First-principles data

According to PBEsol, amorphous Rh65Ta35 (a-Rh65Ta35) (melt-and-quench method) (remark: a learned potential made the glass) has a shortest Ta–Ta distance of 2.69 Å, a shortest Ta–Rh distance of 2.33 Å and a shortest Rh–Rh distance of 2.53 Å.